BaAlBO4 (space group R3) / HSE06 / computed band gap 6.06 eV
RbCo3O6 (space group C2/m, no. 12) / HSE06 / computed band gap 2.72 eV
kyanite-type Al2GeO5 (space group P-1, no. 2) / DD-RSH-CAM with spin-orbit coupling / computed band gap 8.12 eV
Al2GeS (space group I-42d, no. 122) / r²SCANh / computed band gap 1.92 eV